First-principles data

* α-Al2O3 (0001) (hydroxylated, bridging OH: 15.3 nm⁻²), C atom (in C4H12N2Zr; bonded to 3 H and N; one of 4 alike) of the adsorbed product of the step O-H* + O-Zr(NMe2)3* → (O)2Zr(NMe2)2* + HNMe2 (earlier: Zr(NMe2)4 binds at O-H and loses NMe2 as HNMe2), coverage 0.73 × 10¹⁴ cm⁻²: HSE06 ΔSCF on r2SCAN+rVV10 geometries (remark: its lab check passed, but had no case like this; the product may have lower forms) E_B(C 1s) (adsorbate-free surface E_vac = 0, calibrated to one experimental line) 289.80 eV
* amorphous InGaZnO4 of low density (5.24 g/cm³), O atom (bonded to 1 In, 1 Ga and 1 Zn; 2.33 Å from the defect) at interstitial H (charge -1; as a hydroxyl; nearest metals Zn at 2.4 Å, Zn at 2.4 Å, Ga at 2.7 Å, In at 3.0 Å and Zn at 3.4 Å): r2SCAN (remark: such values missed their lab check; a learned potential made the glass; metals trap two of the electrons, and in HSE06 such forms are almost never as stable as charge +1; includes a lasting rearrangement of the glass) oxygen-17 quadrupolar coupling C_Q -4.29 MHz, quadrupole asymmetry parameter η 0.81